Calculated properties

amorphous InGaZnO4, O atom (bonded to 1 Ga and 2 Zn; 2.77 Å from the defect) at an O vacancy holding one H (charge -1; as H on metal; the missing O was bonded to 1 In, 1 Ga and 2 Zn; nearest metals Zn at 1.9 Å, Zn at 2.1 Å, In at 2.7 Å, Ga at 2.7 Å and Zn at 3.1 Å) | r2SCAN meta-GGA (remark: such values missed their lab check; a learned potential made the glass; metals trap two of the electrons, and in HSE06 such forms are almost never as stable as charge +1) | nuclear quadrupole coupling constant C_Q of ¹⁷O 4.56 MHz | electric-field-gradient (EFG) asymmetry η 0.64